r2SCAN+rVV10 run on HNMe2 adsorbed on amorphous SiO2 with 4.1 Si-CH3 per nm², non-dissociative adsorption, θ = 0.69 nm⁻² (remark: not checked against measurements; one small patch, and a learned potential made the glass) finished: adsorption energy (negative if bound) = -0.51 eV